Computed values

PBEsol ΔSCF on r2SCAN+rVV10 geometries gives a surface Zr atom (bonded to 4 O, and to Cl of the adsorbate; 0.5 Å below the adsorbate-free surface's top heavy atom) beside reacted MoO2Cl2 (split into ClMoO2 (on O and Zr) and Cl (on Zr)) on clean monoclinic ZrO2(001) surface (surface coverage 0.93 nm⁻²) (remark: its lab check passed, but had no case like this; the surface is metastable, as it has a lower form; its calibration, in a metal, may not carry over; other products may be lower; less sure for a transition metal in a compound) a Zr 3d5/2 binding energy (referenced to the vacuum level of the adsorbate-free surface, calibrated to one measured line) of 187.00 eV.